Simulation summary

Task: estimate the harmonic transition-state theory on r²SCAN+rVV10//rev-vdW-DF2 result for the reaction Ru(tmm)(CO)* → Ru(tmm)* + CO* on Ru(10-11) (tmm: trimethylenemethane) (remark: the same calculation in rev-vdW-DF2 missed its lab check on barriers).
Answer: decadic logarithm of the forward rate coefficient in s⁻¹ at 200 °C 10.5, decadic logarithm of the forward rate coefficient in s⁻¹ at 300 °C 10.9, decadic logarithm of the forward rate coefficient in s⁻¹ at 400 °C 11.2 and common logarithm of the rate constant of the back reaction in s⁻¹ per site, at 300 °C and unit coverages 9.5

Task: estimate the r²SCAN+rVV10 result for SiH2Cl2 on Mo(110) with one threefold-hollow O per two surface Mo atoms in a (2×1) arrangement (coverage 0.89 per nm², reacted: split into SiH2Cl (on O) and Cl (on Mo), 1 Si-Cl bond opened) (remark: not checked against measurements; other products may be lower).
Answer: ΔE_ads, reactive, from the gas phase (exothermic < 0) -1.93 eV

Task: estimate the r²SCAN-D4//PBE0-D3(BJ) result for the gas-phase reaction SnMe(NH2)3 → Sn(NH2)3 + Me.
Answer: bond dissociation enthalpy, ΔH_298 235.5 kJ/mol

Task: estimate the HSE06 + transition-state theory with r²SCAN prefactors result for H at an interstitial site in amorphous In-Ga-Zn oxide (In:Ga:Zn = 1:2:1 at. ratio) (S4 (171-atom structural model)) (remark: a learned potential made the glass; the activation energy is too high, to judge by measurements).
Answer: activation energy for defect diffusion (charge +1, 100–400 °C) 1.39 eV and log₁₀(D₀ / cm² s⁻¹) for charge state +1, 100–400 °C -1.5

Q: What does PBEsol (partly with r²SCAN force constants) + T-matrix and Boltzmann transport give for a molybdenum substitutional on tin in rutile SnO2 (q = +2, defect density 1×10²⁰ cm⁻³, without phonon-carrier scattering) (remark: the same calculation in r2SCAN missed its lab check on dopants that give free carriers; the defect's scattering is probably a little low; the change in the bonds probably reaches beyond the atoms calculated)?
A: The κ_lat perpendicular to c at 300 K is 24.0 W/mK and the κL ∥ c at 300 K is 34.3 W/mK.

Task: estimate the ωB97M-V//ωB97X-D3(BJ) result for gaseous CS (name: carbon monosulfide).
Answer: vertical ionisation energy (VIE) 11.52 eV and first adiabatic ionization energy 11.46 eV

Q: What does r²SCAN+rVV10 give for TiO2 (rutile phase, 8-f.u. supercell, 1 Ti replaced with Sn) (P1 structure, (101) film constrained to the SnO2 lattice, directions refer to the ideal rutile unit cell) (remark: not checked against measurements; for one orientation of the dopants; undoped rutile TiO2 comes out much too soft; includes local shifts around the defects)?
A: The average a-axis polar displacement of titanium atoms is 0.028 angstrom, the mean polar off-centring of titanium along the b axis is 0.028 angstrom and the average polar shift of Ti in the c direction is 0.009 angstrom.

Task: estimate the CCSD(T)//ωB97X-D3(BJ) result for the gas-phase dissociative electron attachment e⁻ + AlH3(OMe2) → AlH3⁻ + Me2O (remark: not checked against measurements).
Answer: thermodynamic threshold energy at 0 K 0.63 eV

Q: What does HSE06 give for manganese substituting for tungsten next to one hydrogen adatom in free-standing monolayer 2H-WS2?
A: The q at EF = E_VBM + Eg/2 is 0.00 e, the highest thermodynamically stable charge state is 1 e and the lowest stable charge state is -1 e.

Q: What does RPBE//rev-vdW-DF2 give for triclinic WO3 [P-1] (remark: not checked against measurements; has imaginary modes)?
A: The harmonic formation enthalpy at 298 K relative to solid W and gaseous O2 at 1 bar is -1.992 eV atom⁻¹.

Q: What does LC-ωPBE-D3(BJ)/SMD//B3LYP-D4 give for aqueous-phase Si–N bond cleavage by H2O, aided by F⁻, in the SiN_x model cluster Si(NH2)2F-NHSiH3 (3 added explicit waters, c(etchant) = 1 mol/L, along the associative path) (remark: this method missed its lab check)?
A: The reactant-complex free energy at 25 °C, referenced to the free reactants is 23.5 kJ/mol, the first transition-state free energy with respect to infinitely separated reactants (silicon–oxygen bond formation and hydrogen transfer, 25 °C) is 65.6 kJ/mol, the ΔG of the first intermediate (adduct) vs. separated reactants at 25 °C is 44.9 kJ/mol, the G_rel of the 2nd TS (2 H transfers, T = 25 °C, zero at isolated reactants) is 49.2 kJ/mol, the G(INT2, adduct) − G(separated reactants) at 25 °C is -14.0 kJ/mol and the Gibbs free energy of TS3 (2 H transfers) relative to the separated reactants at 25 °C is 49.7 kJ/mol.

Task: estimate the r²SCAN + T-matrix and Boltzmann transport result for a lithium substitutional on carbon in 4H-SiC [P6_3mc] (polytype 4H, site C(k), defect charge -1, Li off-site after relaxation, similar to interstitial + adjacent vacancy, free-carrier scattering excluded, 1E20 defects/cm3) (remark: this method missed its lab check on dopants that give free carriers; the defect's scattering is probably a little low).
Answer: κ_lat perpendicular to c at 300 K 209 W/mK and κL ∥ c at 300 K 184 W/mK

Q: What does r²SCAN+rVV10 give for a (001) superlattice of perovskite SrTiO3 and BaTiO3 (1 and 1 cation planes in turn, stress-free, space group Cm, pseudocubic axes a ≤ b) (remark: this method missed its lab check; the cell is polar, so this may be a frozen ferroelectric's response; omits the quantum motion that keeps real SrTiO3 non-polar)?
A: The ω_soft (E ∥ a) is 104 cm⁻¹, the soft-mode frequency ωs in the b direction is 104 cm⁻¹, the soft-mode frequency (E ∥ c) is 139 cm⁻¹, the Δε_soft/ε_ion along a is 0.15, the fractional soft-mode contribution to ε_ion along b is 0.15 and the soft-mode dielectric strength normalised to the sum over all polar phonons (E ∥ c) is 0.66.

Q: What does r²SCAN-D4//ωB97X-D3(BJ) give for gaseous ZnMe(CH2tBu) (name: methyl(neopentyl)zinc) (remark: this method's mean absolute error is over its lab check's limit)?
A: The vertical ionisation energy (VIE) is 8.50 eV.

Task: estimate the r²SCAN result for an In atom (with a share of the trapped electrons; neighbours O at 2.13, 2.16 and 2.18 Å; nearest metal In at 2.80 Å; 3.43 Å from the defect) at interstitial H (charge -1; as a hydroxyl; nearest metals Zn at 2.2 Å, Ga at 2.4 Å, Ga at 2.6 Å, In at 2.7 Å and Ga at 3.1 Å) in InGaZnO4 in the amorphous state (remark: such values missed their lab check, which had only other elements; a learned potential made the glass; the structure isn't a minimum in HSE06; metals trap two of the electrons, and in HSE06 such forms are almost never as stable as charge +1; includes a lasting rearrangement of the glass).
Answer: ¹¹⁵In NQCC (C_Q) -265 MHz and asymmetry parameter η of the electric field gradient tensor 0.81

Q: What does harmonic transition-state theory on RPBE//rev-vdW-DF2 give for the reaction Ti(CH3CH(CH3)O)4* → Ti(CH3CH(CH3)O)3(CH3C(CH3)O)* + H* on Si-terminated C49-TiSi2(021) (axes a < c < b)?
A: The common logarithm of the rate constant of the back reaction in s⁻¹ per site, at 300 °C and unit coverages is -2.4 and the reactive sticking coefficient at 300 °C (log10) is -27.0.

Q: What does r²SCAN give for a free-standing 0.69 nm thick (100) film of ZrN [Fm-3m] (3 atomic layers)?
A: The density of states at the Fermi level is 0.329 states/(eV atom).

Task: estimate the ωB97M-V//ωB97X-D3(BJ) result for gaseous Cu(CO)2⁻ (anion of: dicarbonylcopper).
Answer: 2S+1 (ground state) 3

Task: estimate the ωB97X-D3(BJ) result for gaseous CoOF (name: fluorooxocobalt).
Answer: harmonic frequency 1 of 4 (lowest to highest) 121 cm⁻¹, harmonic frequency 2 of 4 (lowest to highest) 128 cm⁻¹, harmonic frequency 3 of 4 (lowest to highest) 644 cm⁻¹ and harmonic frequency 4 of 4 (lowest to highest) 917 cm⁻¹

Q: What does LDA give for wurtzite Al0.67Sc0.33N with B on 8.33% of the cation sites ((0001) film at 0% biaxial strain, one quasi-random Al28Sc16B4N48 cell) (remark: the same calculation in r2SCAN+rVV10 missed its lab check)?
A: The thickness coupling coefficient kt² is 18.8 %.

Task: estimate the r²SCAN-D4//PBE0-D3(BJ) result for the gas-phase reaction ZrCl2(OiPr)2 → ZrCl2(OiPr) + OiPr (remark: not checked against measurements).
Answer: bond dissociation enthalpy, ΔH_298 470.5 kJ/mol

Q: What does r²SCAN + T-matrix and Boltzmann transport give for a molybdenum substitutional on zinc in ZnO (defect charge +4, conc. 1E20 cm-3, w/o free-carrier scattering, directional avg.) (remark: this method missed its lab check on dopants that give free carriers; the defect's scattering is probably a little low; the change in the bonds probably reaches beyond the atoms calculated; rough, as a distortion around the defect is nearly unstable)?
A: The lattice thermal conductivity at 300 K with a boundary scattering length of 20 nm is 6.79 W/mK, the lattice thermal conductivity at 300 K with a boundary scattering length of 100 nm is 9.78 W/mK and the lattice thermal conductivity at 300 K with a boundary scattering length of 1000 nm is 13.1 W/mK.

Q: What does r²SCAN+rVV10 on rev-vdW-DF2 geometries give for an ordered monolayer of the carboxylic acid C11H5F17O2 (R-COOH → RCOO* + H*, R = 1H,1H,2H,2H-perfluorodecyl, H* on a surface anion) on bare monoclinic ZrO2(-111) (remark: this kind of calculation missed its lab check)?
A: The grafting density σ with the lower energy per molecule (tested at 2.25 and 3.38) is 2.25 molecules/nm².

Task: estimate the HSE06 result for an O atom (bonded to 1 P at 1.61 Å and 1 Si at 1.62 Å with an angle of 143°; bonded to the added P; 4.2 Å into the amorphous SiO2 from the interface) at a Si dangling bond (backed by three O) with P in place of the Si (charge 0; 3.1 Å into the amorphous SiO2 from the interface) in a stack of SiO2/Si(001) stack (remark: one small model of the interface).
Answer: ground-state intrinsic atomic orbital (IAO) charge on the oxygen atom -0.88 e